DFT results

| Formula | Space group | Case | Method | Result |
|---|---|---|---|---|
| rubidium cadmium antimonide (RbCdSb) | P4/nmm | in the KCdSb lattice | PET-OMAD-S (machine-learned potential) | Voigt–Reuss–Hill shear modulus 12.34 GPa; E_VRH 32.69 GPa; elastic constant C11 54.86 GPa; elastic constant C12 15.68 GPa; elastic constant C13 22.48 GPa; elastic constant C33 48.28 GPa |
| SrHF | F-43m | - | LAK | V/N 16.6 A^3/atom |